Simulation summary

SevenNet-0 (machine-learned potential) predicts that ZrMgF6 (P4/mmm) (+0.8% isotropic strain within the (001) plane) has a volume of 17 Å³ per atom.
DFT-r2SCAN gives AgMgRbTe2 (I-4m2) a volume of 32 Å³ per atom.
rSCAN gives ordered Mg0.5Hg0.5Te (Pmn2_1) ([010] axis strained uniaxially by -1.5%) a volume of 34 Å³ per atom.
SevenNet-l3i5 (machine-learned potential) predicts that GaRhZr (P-6m2) has a volume of 18 Å³ per atom.